First-principles data

SiI3OC(CH3)(CHC(CH3)(O)) adsorption on Si-terminated NiSi2(111); rev-vdW-DF2 (remark: a lower, chelated state may have been missed); shortest bond from adsorbate O to surface Si 1.70 Å; shortest bond from adsorbate C to surface Si 2.00 Å; longest C-C bond length within the adsorbate 1.52 Å; longest C-O bond length within the adsorbate 1.46 Å; O-Si bond length within the adsorbate 1.63 Å; longest Si-I bond length within the adsorbate 2.47 Å